Calculated properties

InGaBAs3 (space group P3m1) by DFT (PBEsol) → density 5.453 g/cm³, avg. NN distance r$_{NN}$ 2.302 Å, unit-cell edge length a 3.890 Å, lattice constant c 9.763 Å, mean first-shell distance at the As site 2.382 Å
SnH (space group P4$_{2}$/mmc) by DFT (PBEsol) → density 6.295 g/cm³, avg. NN distance r$_{NN}$ 2.128 Å, unit-cell edge length a 3.935 Å, lattice constant c 4.079 Å, mean Sn-site bond distance (CN = 4) 2.216 Å